DFT results

## vanadium mononitride (VN) (P-6m2), vacancy-mediated migration of zinc, on N's site, paired with a vacancy of N
RPBE on r2SCAN geometries results
remark: not checked against measurements; a structure wasn't relaxed in its final electronic state
solute–vacancy binding energy (positive = attractive): 0.38 eV